1. a-InGaO (In:Ga = 2:1), O atom (bonded to 3 In and 1 Ga; 3.42 Å from the defect) at an O vacancy holding one H (charge +1; as H on metal; the missing O was bonded to 4 In; nearest metals In at 2.1 Å, In at 2.1 Å, In at 2.4 Å, In at 2.5 Å and Ga at 3.4 Å): HSE06 on r2SCAN geometries (remark: such values missed their lab check; a learned potential made the glass) NQCC C_Q for ¹⁷O 3.58 MHz
2. a-GaZnO (Ga:Zn = 2:1), O atom (bonded to 3 Ga; 3.92 Å from the defect) at interstitial H (charge -1; as a hydroxyl; nearest metals Ga at 2.4 Å, Zn at 2.7 Å, Ga at 2.7 Å, Ga at 3.0 Å and Zn at 3.1 Å): HSE06 on r2SCAN geometries (remark: such values missed their lab check; a learned potential made the glass; metals trap two of the electrons) NQCC C_Q for ¹⁷O 6.02 MHz